Calculated properties

When cubic Mg$_6$SnSiNF (space group F$\bar{4}$3m) is calculated with DFT-LDA (remark: doubtful: it includes the strain energy of another functional's geometry), the E$_f$ is -0.80 eV/atom. We ran r2SCAN meta-GGA on orthorhombic LaMg$_5$Ga$_2$ (space group Immm) and found that its E$_f$ is -0.30 eV/atom.